Simulation summary

Calculations on orthorhombic V5Ta (Cmmm) with r2SCAN (remark: doubtful) yield a total EPC strength λ of 1.712 and a conduction-electron mean free path at room temperature of 1.156 nm.